Computed values

| crystal | case | method | remark | ¹⁷O quadrupolar coupling constant C_Q [MHz] | EFG asymmetry parameter η |
|---|---|---|---|---|---|
| low-density amorphous InGaZnO$_4$ (5.53 g/cm³) | O atom (bonded to 2 In and 1 Ga; 3.34 Å from the defect) at an O vacancy holding two H (charge +2; as one H on metal and a hydroxyl; the missing O was bonded to 1 In and 2 Ga; nearest metals Ga at 1.7 Å, In at 2.2 Å, Ga at 2.5 Å, Zn at 3.0 Å and Ga at 3.5 Å) | r²SCAN | such values missed their lab check; a learned potential made the glass | 4.42 | 0.65 |